Computed values

crystal & symmetry & method & result \\
\hline
Y₁₂Cu₅Sn intermetallic & Immm & DFT-r2SCAN & ρ 5.34 g/cm³; E_hull (compound itself excluded from the hull) 18 meV atom⁻¹; energy of cohesion 4.26 eV/atom; total DOS at the Fermi energy 0.79 per eV per atom \\
(103)-oriented Sc₃Ge₂S surface & Immm & DFT-r2SCAN & workfunction 4.32 eV \\
Ca2MnAs2 & Ibam & r²SCAN+rVV10 & heat of formation -1.17 eV/atom \\
InAsS₄ & P2/m & r²SCAN+rVV10 & thermal-conductivity-weighted median phonon mean free path at room temperature from r2SCAN BTE calculations 33.9 nm; 4-phonon to total scattering rate ratio for heat-carrying modes (phonon BTE, r2SCAN, 300 K) 6.0 % \\